Calculated properties

| Formula | Space group | System | Functional | Remark | Result |
|---|---|---|---|---|---|
| K₇TaAs₄ | Pmn2₁, orthorhombic | neutral As vacancy (VAs) (6-fold site), 24-atom host supercell | DFT (LDA) | - | net spin magnetization integrated over the cell 0.988 Bohr magnetons; largest single-site spin moment (m_max) 0.268 Bohr magnetons |
| AgCoCl₃ | - | neutral Ag vacancy (VAg) in a sheet, 20-atom host supercell | DFT-r2SCAN | not the ground state | net spin magnetization integrated over the cell 13 Bohr magnetons; largest single-site spin moment (m_max) 2.611 Bohr magnetons |
| CuIn₂Se₃Cl | P1, triclinic | neutral Cl vacancy (VCl), 35-atom host supercell | DFT-r2SCAN | - | net spin magnetization integrated over the cell 0.975 Bohr magnetons; largest single-site spin moment (m_max) 0.184 Bohr magnetons |
| BaAg₂F₈ | I422, tetragonal | Zn at the Ag position (ZnAg), substitution level 1/6 | LDA+U | - | net spin magnetization integrated over the cell 1 Bohr magnetons; largest single-site spin moment (m_max) 0.234 Bohr magnetons |
| MgCdZnSe₃ | P3m1, trigonal | neutral Zn vacancy (VZn), 54-atom host supercell | DFT-r2SCAN | doubtful: the moment doesn't fit the electron count, so bands are partly filled on this k-mesh | net spin magnetization integrated over the cell 1.209 Bohr magnetons; largest single-site spin moment (m_max) 0.184 Bohr magnetons |
| ZnVF₅ | C2/c, monoclinic | O at the F position (O_{F}) (site 1 of 3), doped with 10% oxygen | DFT-r2SCAN | - | net spin magnetization integrated over the cell 3 Bohr magnetons; largest single-site spin moment (m_max) 1.463 Bohr magnetons |
| BaBiO3 | R3 | Se substituting for Bi (site 2 of 2), 1 in 8 | DFT-r2SCAN | doubtful: two programs disagree under PBEsol | net spin magnetization integrated over the cell 1 Bohr magnetons |
| YHBrI | R3m, rhombohedral | neutral I vacancy (VI), 28-atom host supercell | optB88-vdW | - | net spin magnetization integrated over the cell 1 Bohr magnetons; largest single-site spin moment (m_max) 0.173 Bohr magnetons |
| h-LiMnBO₃ | - | Pb at the Li position (PbLi), substitution level 1/6 | r2SCAN+rVV10 | not the ground state | net spin magnetization integrated over the cell 29 Bohr magnetons; largest single-site spin moment (m_max) 4.290 Bohr magnetons |
| Cs₂V₅O₁₃ | I4mm, tetragonal | neutral O vacancy (Vac_{O}) (site 3 of 4), 40-atom host supercell | DFT-r2SCAN | - | net spin magnetization integrated over the cell 4 Bohr magnetons |
| Ac₂VAlO₆ | Fm3̄m, cubic | Cd at the Al position (Cd_{Al}), substitution level 1/4 | r2SCAN+rVV10 | - | net spin magnetization integrated over the cell 7 Bohr magnetons; largest single-site spin moment (m_max) 1.903 Bohr magnetons |
| Sc₂SSe₂ | Immm, orthorhombic | As at the Se position (AsSe), doped with 10% arsenic | DFT-PBEsol | doubtful | net spin magnetization integrated over the cell 0.182 Bohr magnetons; largest single-site spin moment (m_max) 0.061 Bohr magnetons |